DFT results

WMoS2Te2, 2D form / HSE06@PBE / computed electronic band gap: 1.7 eV
IrCo2Al (P4/mmm) / DFT (PBEsol) / atomic volume: 12 A^3/atom
SiP2O7 (P63/m), +3% biaxial strain in the (0001) plane / SevenNet-0 (machine-learned potential) (remark: without LO-TO splitting) / highest-frequency Γ mode without LO–TO splitting: 1196 cm-1; vs experimental value: unstrained SiP2O7 (cubic, Pa-3): highest zone-centre phonon 1234 cm⁻¹ (polycrystal, Ag mode, Raman spectroscopy)
anatase hafnium oxide / r2SCAN meta-GGA / computed electronic band gap: 5.0 eV; vs experimental value: HfO2 (phase not stated): band gap 6.0 eV